At the r²SCAN level, the silver mercury thallium sulfide AgHg2TlS4 (No. 121) shows a calculated energy gap between occupied and unoccupied states of 0.000 eV.
At the r2SCAN+D3(BJ) level, In7GaAs6Sb2 (Pm) shows a calculated energy gap between occupied and unoccupied states of 0.000 eV.